[DFT (PBE)] Pd deposited on Rh(100) at 400 K and 0.02 ML/s: activation energy for terrace diffusion = 0.725 eV
[DFT (PBE)] homoepitaxial Pd(100) film grown at 0.02 ML/s, 350 K and +2% strain: activation energy for terrace diffusion = 0.750 eV, Ea for step descent = 0.844 eV